Simulation summary

Compound & System & Theory & Remark & Lower principal strain of the electrode to fit the film (positive if tensile) [%] & Higher principal strain of the electrode to fit the film (positive if tensile) [%] \\
\hline
shorted MIM capacitor with a wurtzite ZnO(0001) dielectric and W(110) electrodes & 8 cation planes thick, bcc W strained to fit the film, single domain & r2SCAN+rVV10 & not checked against measurements & 2.4 & 4.5 \\